BaZnCl4(010) (No. 60) (2 Cl termination above Ba) was studied in r2SCAN+rVV10, where its Δz of surface Cl (positive away from the slab center) equals 0.03 angstrom.

DyAuAl(001) (No. 62) (Dy termination above Au) was studied in r²SCAN, where its Δz of surface Dy (positive away from the slab center) equals -0.18 angstrom.

α-tungstic oxide(100) (No. 130) (half a layer of WO termination above O) was studied in r²SCAN, where its Δz of surface W (positive away from the slab center) equals -0.90 angstrom and its Δz of surface O (positive away from the slab center) equals 0.78 angstrom.

The (01-12) surface plane of tricalcium dinitride (Ca3N2) (No. 167) (Ca termination above N) was studied in r²SCAN, where its Δz of surface Ca (positive away from the slab center) equals -0.09 angstrom.

ThCo(001) (No. 63) (ThCo termination above ThCo) was studied in r²SCAN, where its Δz of surface Th (positive away from the slab center) equals -0.04 angstrom and its Δz of surface Co (positive away from the slab center) equals -0.27 angstrom.

Sr7Bi3O2(101) (No. 139) (half a layer of Sr termination above SrO) was studied in r2SCAN+rVV10, where its Δz of surface Sr (positive away from the slab center) equals 0.39 angstrom.

Within r²SCAN, the (010) surface of Sr2GeO4 (P21/c) (ending in half a plane of Sr over O) is found to have a Δz of surface Sr (positive away from the slab center) of -0.18 angstrom.

Within r²SCAN, the (001) surface of Ba3Lu2O7 (I4/mmm) (ending in O over Ba) is found to have a Δz of surface O (positive away from the slab center) of 0.10 angstrom.